ωB97M-V/SMD//B3LYP-D4 gives the second transition state in the aqueous cleavage of the In-Sb bond of In(OH)2(H2O)-SbH2 (a cluster model of InSb) by H3PO4 (3 further explicit waters, etchant at 1 mol/L, a path on which the metal first binds the new group; at this point: 2 H transfers) a WBI of the In–Sb bond to the leaving group of 0.80, an IAO charge on the central In atom of 1.34 e and a leaving-antimony IAO charge of 0.42 e.
DFT-PBEsol predicts that α-PbO₂-type TiO₂ with 2 La substituted for Ti and 1 O vacancy per 16 formula units (lowest arrangement found, stress-free) (remark: the same calculation in r2SCAN+rVV10 missed its lab check; the rutile cell is partly reconstructed; the rutile cell can't hold a distortion that may lower it; the α-PbO2-type cell is partly reconstructed; these methods wrongly put other TiO2 phases below rutile; the α-PbO2-type cell's phonons weren't tested) has an energy with the rutile phase taken as zero of -113.9 meV per formula unit.
rev-vdW-DF2 predicts that IrH(PF₃)₂ adsorbed at the (011) face of IrSi with Si termination (axis convention b < a < c) has a net adsorbate charge (Bader partitioning of the electron density) of -0.79 e, a change in work function due to adsorption of one adsorbate per 1.57 nm² of 0.17 eV and a wavenumber of the stiffest harmonic adsorbate mode of 1504 1/cm.
r²SCAN on r²SCAN+rVV10 geometries gives an unsupported (001) nanosheet comprising 6 cationic layers of m-Hf₀.₅Zr₀.₅O₂ (P21/c) (Hf and Zr in alternate planes, with 3 H2O taken up on each face per 27 Å² cell) (remark: the same calculation in r2SCAN+rVV10 missed its lab check) a surface energy σ (mean of both faces, relative to the crystal and free H2O at 0 K) of -0.5 J/m2 and a ΔE per adsorbed H₂O with respect to the clean film (negative when adsorption is favored) of -1.178 eV.
r²SCAN+rVV10//rev-vdW-DF2 gives MoF₆* + H* → MoF₅* + HF* on Si-terminated Mo₅Si₃(110) (remark: this method puts whole depositions too far uphill) a reaction energy with each species adsorbed separately of 0.47 eV.
PBE0-D3(BJ)//ωB97X-D3(BJ) predicts that the gas-phase ion-pair formation e⁻ + SiI2 → SiI⁺ + I⁻ + e⁻ (remark: not checked against measurements) has a 0 K thermochemical limit for the reaction of 7.24 eV.
r²SCAN+rVV10 predicts that the reaction EtOH → OEt* + H* (by O-H scission; EtOH = ethanol) on amorphous HfO2 with 6.7 OH per nm² (1.19 nm² cell) (remark: one patch of a glass that a learned potential made) has a Bader charge on the reacting Hf atom in the transition state of 2.74 e and a Bader charge on the reacting H atom in the transition state of 0.62 e.
rev-vdW-DF2 predicts that an antiparallel bilayer of GaS in AbbA BaaB stacking (sites lettered from the bottom, anions in capitals) (remark: not checked against measurements; sensitive to the choice of valence shells) has an interlayer spacing d (between the facing atomic planes) of 3.153 Å.